Compound	Space group	Functional	Result
TlIn2CrCl6	P21/c	r2SCAN+U+rVV10	magnetic moment on the chromium atom 2.74 μB
MnCuKCl$_6$	C2, #5	r2SCAN+U+rVV10	magnetic moment on the copper atom 0.58 μB; magnetic moment on the manganese atom 3.76 μB
C28H20CoN8O12	C2	r2SCAN+rVV10	magnetic moment on the cobalt atom 2.53 μB
AmPuO$_3$	Pnma, #62	r2SCAN+U	magnetic moment on the plutonium atom 3.97 μB; magnetic moment on the americium atom 5.81 μB
Pu(TeO3)2	P21/c	r2SCAN+U	magnetic moment on the plutonium atom 3.56 μB
Al$_3$Ni$_{12}$Ti	P4/mmm, #123	r2SCAN meta-GGA	magnetic moment on the titanium atom -0.10 μB
PuCeK$_2$S$_4$	P2/m, #10	r2SCAN+rVV10	magnetic moment on the cerium atom 0.99 μB
MnPSe$_4$	C2/m, #12	r2SCAN+rVV10	magnetic moment on the manganese atom 2.89 μB; magnetic moment on the phosphorus atom -0.04 μB
NiMn$_3$	Fm$\bar{3}$m, #225	r2SCAN meta-GGA	magnetic moment on the nickel atom 0.80 μB
SnNpKCl$_6$	P$\bar{3}$1c, #163	r2SCAN+rVV10	magnetic moment on the neptunium atom 3.69 μB
Pt$_2$Ce	Fd$\bar{3}$m, #227	r2SCAN meta-GGA	magnetic moment on the cerium atom 1.01 μB; magnetic moment on the platinum atom -0.05 μB
PuPtNaO$_6$	P$\bar{3}$1c, #163	r2SCAN meta-GGA	magnetic moment on the platinum atom -0.03 μB; magnetic moment on the plutonium atom 1.27 μB; magnetic moment on the oxygen atom -0.08 μB
GdTlI$_4$	P$\bar{1}$, #2	r2SCAN+rVV10	magnetic moment on the gadolinium atom 7.02 μB
GaPdMg$_2$Ba	P4/mmm, #123	r2SCAN meta-GGA	magnetic moment on the barium atom 0.17 μB; magnetic moment on the palladium atom 0.10 μB; magnetic moment on the gallium atom 0.03 μB
AlFe$_6$Y$_{12}$	Im$\bar{3}$, #204	r2SCAN meta-GGA	magnetic moment on the yttrium atom -0.14 μB; magnetic moment on the iron atom 2.27 μB; magnetic moment on the aluminum atom 0.03 μB
Cu3FeCmTi3O12	R-3	r2SCAN+U	magnetic moment on the copper atom -0.64 μB; magnetic moment on the iron atom 3.99 μB; site-projected magnetic moment of curium 6.60 μB
AgCoTi$_4$	P4/mmm, #123	r2SCAN meta-GGA	magnetic moment on the cobalt atom 1.20 μB
In$_2$Sc$_2$Sr	P4/mbm, #127	r2SCAN meta-GGA	magnetic moment on the scandium atom 0.29 μB
NbNiSr$_2$O$_6$	C2/m, #12	r2SCAN+U	magnetic moment on the nickel atom 1.23 μB; magnetic moment on the niobium atom 0.03 μB
NaLi2ZnF6	C2/c	r2SCAN meta-GGA	magnetic moment on the zinc atom 0.30 μB
Sc$_4$SiSb	C2/c, #15	r2SCAN meta-GGA	magnetic moment on the silicon atom -0.04 μB; magnetic moment on the antimony atom -0.04 μB
SnNi$_5$S	P4/mmm, #123	r2SCAN meta-GGA	magnetic moment on the sulfur atom 0.03 μB
CrW$_3$P$_6$O$_{24}$	P1, #1	r2SCAN+U	magnetic moment on the chromium atom 2.42 μB
V$_2$OF$_5$	Pc, #7	r2SCAN+U	magnetic moment on the oxygen atom -0.18 μB